Computed values

Calculations on the (11-20) surface of hexagonal-diamond Ge in P63/mmc (10.0 Å film, hydrogen-capped) with PET-OMAD-S (machine-learned potential) yield a surface formation energy with respect to the bulk and H₂ molecules of 0.328 J/m². Calculations on a (111)-oriented surface of diamond (C) (12.3 Å film with H-terminated surfaces) with LDA (remark: doubtful: it includes the strain energy of another functional's geometry) yield a surface formation energy with respect to the bulk and H₂ molecules of -1.060 J/m². With SCAN, we obtain for a (101̄0)-oriented surface of 2H-Si₀.₅Ge₀.₅ (6.8 Å film with H-terminated surfaces) (remark: doubtful: it includes the strain energy of another functional's geometry) a surface formation energy with respect to the bulk and H₂ molecules of 0.230 J/m². Calculations on a (111)-oriented surface of c-Si (6.3 Å film with H-terminated surfaces) with PET-OMat-S (machine-learned potential) yield a surface formation energy with respect to the bulk and H₂ molecules of 0.060 J/m². With PBE, we obtain for a (110)-oriented surface of zinc-blende SiC (7.7 Å film with H-terminated surfaces) a surface formation energy with respect to the bulk and H₂ molecules of -0.093 J/m². With PBE+D3, we obtain for a (101̄0)-oriented surface of lonsdaleite-type Sn (8.0 Å film with H-terminated surfaces) (remark: doubtful: it includes the strain energy of another functional's geometry) a surface formation energy with respect to the bulk and H₂ molecules of 0.513 J/m². With r2SCAN+rVV10, we obtain for the (100) surface of Ge6Si in C2/m (16.3 Å film, hydrogen-capped) (remark: doubtful: it includes the strain energy of another functional's geometry) a surface formation energy with respect to the bulk and H₂ molecules of 0.512 J/m². Calculations on a (0001)-oriented surface of ordered Sn₀.₅Ge₀.₅ in No. 166 (21.2 Å film with H-terminated surfaces) with PET-MAD-S 1.6 (machine-learned potential) yield a surface formation energy with respect to the bulk and H₂ molecules of 0.520 J/m². Calculations on a (010)-oriented surface of SnSi₂Ge₃ in No. 8 (6.1 Å film with H-terminated surfaces) with PET-OMat-S (machine-learned potential) yield a surface formation energy with respect to the bulk and H₂ molecules of 0.185 J/m². With PBE, we obtain for the (11-20) surface of SnSiGe2 in R3m (8.4 Å film, hydrogen-capped) a surface formation energy with respect to the bulk and H₂ molecules of 0.235 J/m². With SevenNet-l3i5+D3(BJ) (machine-learned potential), we obtain for a (001)-oriented surface of ordered Si₀.₅Sn₀.₅ in No. 51 (12.2 Å film with H-terminated surfaces) a surface formation energy with respect to the bulk and H₂ molecules of 1.462 J/m². With BLYP, we obtain for a (001)-oriented surface of GeSi₂ in No. 15 (6.5 Å film with H-terminated surfaces) (remark: doubtful: it includes the strain energy of another functional's geometry) a surface formation energy with respect to the bulk and H₂ molecules of 0.048 J/m².